Calculations on NiAgPb4 [P4/mmm] with EAM (force field) yield a lowest optical phonon at the zone centre (negative if imaginary) of 37.73 cm⁻¹.

Calculations on NaZn2AlTe4 [No. 121] with PBEsol yield a lowest optical phonon at the zone centre (negative if imaginary) of 35.00 cm⁻¹.

With rVV10, we obtain for HfZrPtSe6 [No. 156] (sheared by +2.25% between the [11-20] and [1-100] axes) a lowest optical phonon at the zone centre (negative if imaginary) of 19.91 cm⁻¹.

With HSE06, we obtain for KS8 [No. 139] a lowest optical phonon at the zone centre (negative if imaginary) of -569.4 cm⁻¹.

With PBEsol, we obtain for AgIn3As2Se2 [No. 115] a lowest optical phonon at the zone centre (negative if imaginary) of 29.87 cm⁻¹, a mean lattice thermal conductivity at 300 K of 2.569 W/(m K), a lattice thermal conductivity across the c axis at 300 K of 3.018 W/(m K) and a mean lattice thermal conductivity at 300 K with a single isotope of each element of 2.575 W/(m K).

Calculations on RbCd4P2Bi [No. 166] with MACE-MPA-0 (machine-learned potential) yield a lowest optical phonon at the zone centre (negative if imaginary) of 33.21 cm⁻¹.

With r2SCAN, we obtain for YBi3O4Se2 [No. 38] a lowest optical phonon at the zone centre (negative if imaginary) of 50.22 cm⁻¹, a mean electronic relative permittivity of 9.017 and a long-wavelength refractive index (mean over directions) of 3.003.

With HSE06, we obtain for alpha-AgGaO2 [No. 166] (sheared by +1.5% between the [11-20] and [0001] axes) a lowest optical phonon at the zone centre (negative if imaginary) of 80.83 cm⁻¹.